Calculated properties

* amorphous In-Ga-O with In:Ga = 1:2, O atom (bonded to 1 In and 2 Ga at 1.87 to 2.13 Å), defect-free, melt-quenched sample 7: LAK on r²SCAN geometries (remark: such values missed their lab check; a learned potential made the glass) nuclear quadrupole coupling constant C_Q of ¹⁷O 2.83 MHz
* short-circuited TiN(111)/Hf₀.₅Zr₀.₅O₂(001)/TiN(111) capacitor with a polar Pca2_1 film and Ti-terminated electrodes, 8 cation planes thick, ordered alloy, rock-salt TiN strained to fit the film, abrupt single-domain model, polarization counted from cubic fluorite, polarized from bottom to top, with one added O atom between cation planes 7 and 8 from the bottom, one per 79 Å², neutral cell, planes counted from the interface that the polarization points away from: r²SCAN+rVV10 (remark: not checked against measurements; the added atom left the layer that it was put in; the film became distorted at an interface) mean Bader charge per cation in cation plane 7 2.64 e, mean Bader charge per cation in cation plane 8 1.98 e
* hydroxylated wurtzite ZnO(10-10), with 3.0 terminal OH, 3.0 bridging OH and 3.0 H2O per nm², reaction O-H* + Si2Cl6 → O-Si(SiCl3)Cl2* + HCl (first ligand exchange; SiCl3 = trichlorosilyl), 1.34 nm² cell: transition-state theory on HSE06-D3(BJ)//r²SCAN+rVV10 (remark: r2SCAN+rVV10 missed its lab check on barriers; a barrierless path may exist; a lower path may exist) log10 of the reaction rate per free site in s⁻¹ from the gas at 1 Torr and 200 °C 2.9, log10 of the reaction rate per free site in s⁻¹ from the gas at 1 Torr and 300 °C 2.5, log10 of the reaction rate per free site in s⁻¹ from the gas at 1 Torr and 400 °C 2.2
* reaction MoO₂F₂* + Zn* → MoO₂F* + ZnF* on Mo(110) precovered with 14.3 Zn per nm², A = 1.12 nm²: RPBE//rev-vdW-DF2 (remark: the clean surface's value is doubtful; the barrier may be too low, as DFT didn't follow the whole path; only an estimate, as no saddle converged) ΔETS relative to the clean surface (gas-phase reference for both) 3.01 eV
* aqueous cleavage of the Si-C bond of Si(OH)F₂-CH₂SiH₃ (a cluster model of SiC or SiCO) by two HF molecules, with 3 extra water molecules treated explicitly, 1 mol L⁻¹ preassembled etchant, via an associative pathway: r²SCAN-D4/SMD//B3LYP-D4 (remark: this method missed its lab check) ΔG(separated reactants → reactant complex) at 25 °C 22.3 kJ/mol, free energy of activation from the separated reactants to the first transition state at 25 °C (Si–F bond formation with 4 hydrogen transfers) 38.7 kJ/mol, relative Gibbs energy of intermediate 1 (adduct, 25 °C, separated reactants = 0) 22.0 kJ/mol, ΔG‡ of TS2 (Si–F bond making with H transfer, 25 °C) measured from the separated reactants 47.4 kJ/mol, ΔG(IM2) relative to isolated reactants (adduct, T = 25 °C) 32.5 kJ/mol, Gibbs energy of the third transition state relative to the separated reactants (Si-C breaks and 3 H transfers, 25 °C) 120.6 kJ/mol
* monoclinic As₂Se₃ in P2₁/c, Cr at an interstitial site (Crᵢ), growth conditions chosen to minimise the dopant's formation energy, Cr chemical potential -1.8 eV referenced to the element: r²SCAN+rVV10 with HSE06 band edges (remark: a lower state may be missing; not checked against measurements) formation energy with the Fermi level at midgap 1.88 eV
* amorphous In-Ga-O with In:Ga = 3:1, In atom (bonded to 6 O; 1.88 Å from the defect) at an O vacancy (charge +2; the missing O was bonded to 3 In and 1 Ga; nearest metals In at 1.9 Å, In at 2.2 Å, Ga at 2.4 Å, In at 2.6 Å and In at 3.3 Å): HSE06 on r²SCAN geometries (remark: such values missed their lab check, which had only other elements; a learned potential made the glass) QCC C_Q for In-115 366 MHz
* C on N's site with added H near the interface of Al2O3 on GaN(0001), depth 1.5 Å in the GaN, Ga-polar (0001) face against Al₂O₃, interface 1: HSE06 hybrid DFT (remark: one site in one model; one charge is only metastable; includes a wider rearrangement of the stack; its depth differs with its charge; this method missed its lab check) thermodynamic charge-state transition energy (+2/+1) from the valence band top of GaN -0.03 eV
* gaseous SnH2(OH), name: dihydrido(hydroxo)tin: binary-encounter-Bethe (BEB) theory on G0W0 levels//ωB97X-D3(BJ) (remark: not checked against measurements) E(σ_max) for electron-impact ionization 68 eV
* surface reaction Rh(hfac)(CO)₂* -> Rh(CF₃C(O)CC(CF₃)O)(CO)₂* + H* over the (111) facet of Rh precovered with 11.4 Al per nm², 1.57 nm² cell, hfac: hexafluoroacetylacetonate: harmonic transition-state theory on optB88-vdW//rev-vdW-DF2 (remark: the same calculation in rev-vdW-DF2 missed its lab check on clean surfaces' barriers; the surface itself rearranges; it may split as it lands; the layer has a lower arrangement that the search missed; the layer rearranges into a higher form than its reference, and a lower one may exist; the search may have missed a lower arrangement of the layer; may be too fast, as any rise to the separated fragments isn't counted) log10 k_fwd (s⁻¹) at 200 °C -9.6, log10 k_fwd (s⁻¹) at 300 °C -5.7, log10 k_fwd (s⁻¹) at 400 °C -2.9
* bilayer of H-WSTe (S-W-Te from the bottom) in AbA CaC stacking, registry given bottom first, anions in caps: HSE06 on r²SCAN+rVV10 geometries (remark: not checked against measurements) theoretical band gap 0.27 eV
* interstitial B near the a-SiO₂/a-InGaZnO₄ interface, 0.6 Å from interface 2 in a-SiO₂, bonded to 3 O for q = +3 and to 3 O for q = +1: TASK (remark: one site in one model; one charge is only metastable; includes a wider rearrangement of the stack; the defect moves or rebonds away from this site; not converged with the cell's size; an unsure charge correction; the same calculation in HSE06 missed its lab check) E(+3/+2) − EV, with EV of amorphous InGaZnO₄ 4.05 eV, E(+3/+1) − EV, with EV of amorphous InGaZnO₄ 2.61 eV